Simulation summary

| compound | system | method | remark | O K-edge NEXAFS onset shift referenced to the same atom without the defect [eV] | change in oxygen K-edge X-ray absorption centroid energy from that of the same atom without the defect [eV] |
|---|---|---|---|---|---|
| amorphous InGaZnO_x (In/Ga/Zn molar ratio 3/2/1) | O atom (of a hydroxyl; neighbours Ga at 2.02 Å (which has 5 O), In at 2.17 Å (6 O), In at 2.21 Å (6 O); H at 0.994 Å; 0.99 Å from the defect) at interstitial H (charge +1; as a hydroxyl; nearest metals Ga at 2.4 Å, Ga at 2.6 Å, Ga at 2.6 Å, In at 2.6 Å and In at 2.9 Å) | r2SCAN with half a core hole | such values missed their lab check; a learned potential made the glass | 2.20 | 1.73 |
| amorphous Ga-Zn oxide (Ga:Zn = 1:5) | O atom (neighbours Ga at 1.84 Å (which has 4 O), Zn at 1.90 Å (3 O), Zn at 1.95 Å (4 O); 2.86 Å from the defect) at an O vacancy (charge 0; the missing O was bonded to 4 Zn; nearest metals Zn at 1.6 Å, Zn at 1.7 Å, Zn at 1.7 Å, Zn at 2.0 Å and Zn at 3.1 Å) | r2SCAN with a full core hole | such values missed their lab check; a learned potential made the glass | -0.21 | -0.02 |
| amorphous InGaZnO4 (cooled at 3 K/ps) | O atom (neighbours Ga at 1.84 Å (which has 4 O), In at 2.16 Å (4 O), In at 2.19 Å (6 O), In at 2.44 Å (6 O); 2.66 Å from the defect) at an O vacancy (charge +2; the missing O was bonded to 2 In, 1 Ga and 1 Zn; nearest metals Zn at 2.3 Å, Ga at 2.3 Å, In at 2.4 Å, In at 2.4 Å and Zn at 3.7 Å) | r2SCAN with half a core hole | such values missed their lab check; a learned potential made the glass | 0.05 | 0.16 |
| amorphous In-Zn oxide (In:Zn = 1:2) | O atom (of a hydroxyl; neighbours In at 2.09 Å (which has 5 O), In at 2.17 Å (6 O); H at 0.980 Å; 0.98 Å from the defect) at interstitial H (charge +1; as a hydroxyl; nearest metals Zn at 2.3 Å, In at 2.6 Å, In at 2.8 Å, In at 2.9 Å and Zn at 3.2 Å) | LAK with a full core hole on r2SCAN geometries | such values missed their lab check; a learned potential made the glass | 2.30 | 0.83 |
| amorphous InGaO_x (In/Ga = 1/2) | O atom (of a hydroxyl; neighbours Ga at 1.89 Å (which has 5 O), In at 2.22 Å (6 O); H at 0.995 Å; 0.99 Å from the defect) at interstitial H (charge +1; as a hydroxyl; nearest metals Ga at 2.4 Å, Ga at 2.5 Å, In at 2.6 Å, In at 2.9 Å and In at 3.1 Å) | r2SCAN with half a core hole | such values missed their lab check; a learned potential made the glass | 1.06 | 1.54 |
| amorphous Ga-Zn oxide (Ga:Zn = 2:1) | O atom (neighbours Ga at 1.80 Å (which has 4 O), Ga at 1.81 Å (4 O), Zn at 1.94 Å (4 O); 2.79 Å from the defect) at an O vacancy (charge +2; the missing O was bonded to 2 Ga and 1 Zn; nearest metals Zn at 2.2 Å, Ga at 2.7 Å, Ga at 3.3 Å, Ga at 3.5 Å and Zn at 3.5 Å) | r2SCAN with half a core hole | such values missed their lab check; a learned potential made the glass | -0.20 | 0.05 |
| amorphous In-Zn oxide (In:Zn = 2:1) | O atom (neighbours In at 2.09 Å (which has 4 O), In at 2.15 Å (6 O), In at 2.16 Å (3 O); 2.3 Å from the defect) at an O vacancy (charge 0; the missing O was bonded to 2 In and 2 Zn; nearest metals In at 1.7 Å, Zn at 2.2 Å, In at 2.4 Å, Zn at 2.6 Å and Zn at 3.3 Å) | r2SCAN with a full core hole | such values missed their lab check; a learned potential made the glass | -0.56 | -0.08 |
| amorphous Ga-Zn oxide (Ga:Zn = 5:1) | O atom (neighbours Ga at 1.91 Å (which has 5 O), Ga at 1.92 Å (5 O), Zn at 2.02 Å (5 O); 2.94 Å from the defect) at an O vacancy (charge 0; the missing O was bonded to 2 Ga and 2 Zn; nearest metals Ga at 1.5 Å, Ga at 1.7 Å, Zn at 2.5 Å, Zn at 2.6 Å and Ga at 3.3 Å) | r2SCAN with a full core hole | such values missed their lab check; a learned potential made the glass | -0.54 | 0.14 |
| amorphous InGaO_x (In/Ga = 3/1) | O atom (neighbours Ga at 1.86 Å (which has 4 O), In at 2.23 Å (5 O), In at 2.26 Å (6 O), In at 2.59 Å (6 O); 2.4 Å from the defect) at an O vacancy (charge +2; the missing O was bonded to 3 In and 1 Ga; nearest metals In at 1.9 Å, In at 2.2 Å, Ga at 2.4 Å, In at 2.6 Å and In at 3.3 Å) | r2SCAN with half a core hole | such values missed their lab check; a learned potential made the glass | -0.53 | -0.81 |
| amorphous InZnO_x (In/Zn = 5/1) | O atom (neighbours Zn at 1.90 Å (which has 4 O), In at 2.05 Å (5 O), In at 2.21 Å (4 O), In at 2.38 Å (6 O); 2.36 Å from the defect) at an O vacancy (charge 0; the missing O was bonded to 3 In; nearest metals In at 1.8 Å, In at 1.9 Å, In at 2.4 Å, Zn at 3.0 Å and In at 3.8 Å) | LAK with a full core hole on r2SCAN geometries | such values missed their lab check; a learned potential made the glass | -0.55 | -0.35 |
| amorphous InGaZnO_x (In/Ga/Zn molar ratio 3/1/1) | O atom (neighbours In at 2.01 Å (which has 4 O), In at 2.14 Å (5 O), In at 2.24 Å (6 O); 2.52 Å from the defect) at an O vacancy (charge 0; the missing O was bonded to 2 In and 1 Ga; nearest metals In at 1.6 Å, Ga at 1.7 Å, In at 2.2 Å, In at 3.1 Å and Zn at 3.5 Å) | LAK with a full core hole on r2SCAN geometries | such values missed their lab check; a learned potential made the glass | -0.29 | -0.16 |
| amorphous InGaZnO_x (In/Ga/Zn molar ratio 2/3/1) | O atom (of a hydroxyl; neighbours In at 2.14 Å (which has 5 O), In at 2.37 Å (6 O), In at 2.43 Å (5 O); H at 0.986 Å; 0.99 Å from the defect) at interstitial H (charge +1; as a hydroxyl; nearest metals In at 2.5 Å, In at 2.6 Å, In at 2.8 Å, In at 2.9 Å and Ga at 3.1 Å) | r2SCAN with half a core hole | such values missed their lab check; a learned potential made the glass | 2.00 | 1.51 |
| amorphous InGaZnO_x (In/Ga/Zn molar ratio 10/1/1) | O atom (of a hydroxyl; neighbours Zn at 2.05 Å (which has 5 O), In at 2.26 Å (6 O), In at 2.27 Å (6 O); H at 0.968 Å; 0.97 Å from the defect) at interstitial H (charge +1; as a hydroxyl; nearest metals Zn at 2.5 Å, In at 2.7 Å, In at 2.8 Å, In at 2.8 Å and In at 3.4 Å) | LAK with a full core hole on r2SCAN geometries | such values missed their lab check; a learned potential made the glass | 1.84 | 0.95 |
| amorphous In-Ga oxide (In:Ga = 1:1) | O atom (of a hydroxyl; neighbours Ga at 2.15 Å (which has 5 O), In at 2.16 Å (5 O), In at 2.35 Å (6 O); H at 0.979 Å; 0.98 Å from the defect) at interstitial H (charge +1; as a hydroxyl; nearest metals Ga at 2.5 Å, In at 2.6 Å, In at 2.9 Å, Ga at 3.1 Å and Ga at 3.2 Å) | r2SCAN with half a core hole | such values missed their lab check; a learned potential made the glass | 2.22 | 1.09 |
| amorphous InGaZnO_x (In/Ga/Zn molar ratio 1/4/1) | O atom (neighbours Ga at 1.84 Å (which has 5 O), Ga at 2.09 Å (6 O), In at 2.20 Å (5 O), Ga at 2.25 Å (4 O); 2.43 Å from the defect) at an O vacancy (charge 0; the missing O was bonded to 3 Ga; nearest metals Ga at 1.5 Å, Ga at 1.7 Å, Ga at 2.3 Å, Ga at 3.1 Å and Zn at 3.1 Å) | r2SCAN with half a core hole | such values missed their lab check; a learned potential made the glass | -0.21 | -0.26 |
| amorphous Ga-Zn oxide (Ga:Zn = 1:2) | O atom (neighbours Ga at 1.86 Å (which has 4 O), Ga at 1.91 Å (3 O), Zn at 1.99 Å (4 O); 2.02 Å from the defect) at an O vacancy (charge 0; the missing O was bonded to 1 Ga and 3 Zn; nearest metals Ga at 1.4 Å, Zn at 2.0 Å, Zn at 2.4 Å, Zn at 2.5 Å and Ga at 3.4 Å) | LAK with a full core hole on r2SCAN geometries | such values missed their lab check; a learned potential made the glass; includes a lasting rearrangement of the glass | -0.62 | -0.26 |
| Ga2O3 in the amorphous phase | O atom (neighbours Ga at 1.91 Å (which has 5 O), Ga at 1.92 Å (4 O), Ga at 1.96 Å (4 O); 2.16 Å from the defect) at an O vacancy (charge +2; the missing O was bonded to 3 Ga; nearest metals Ga at 1.9 Å, Ga at 2.4 Å, Ga at 2.7 Å, Ga at 3.0 Å and Ga at 3.2 Å) | r2SCAN with a full core hole | such values missed their lab check; a learned potential made the glass | 0.33 | 0.03 |
| amorphous InGaZnO_x (In/Ga/Zn molar ratio 1/1/2) | O atom (neighbours Zn at 1.88 Å (which has 3 O), In at 2.12 Å (5 O), In at 2.19 Å (5 O); 2.44 Å from the defect) at an O vacancy (charge +2; the missing O was bonded to 1 In and 3 Zn; nearest metals In at 2.1 Å, Zn at 2.3 Å, Zn at 2.5 Å, Zn at 2.8 Å and Ga at 3.4 Å) | r2SCAN with half a core hole | such values missed their lab check; a learned potential made the glass | -0.99 | -0.26 |